Formula & Space group & System & Method & Remark & Result \\
\hline
W₄Nb₃Mo & Cm, No. 8 & (001) in-plane biaxial strain of -0.75% & rev-vdW-DF2 & - & calculated electronic band gap 0.00 eV \\
strontium pyrophosphate (Sr₂P₂O₇) & C2/m, No. 12 & - & TPSS & doubtful & hole effective mass m_h* harmonically averaged over directions 2.830 m0 \\